DFT results

| compound | method | remark | log10(k∞,max/s⁻¹) at 200 °C | log10(k∞,max/s⁻¹) at 300 °C | log10(k∞,max/s⁻¹) at 400 °C |
|---|---|---|---|---|---|
| the gas-phase reaction Se(CF3)Cl → SeCl + CF3 | a collision-limit estimate on ωB97M-V//PBE0-D3(BJ) | not checked against measurements | -9.1 | -4.3 | -1.0 |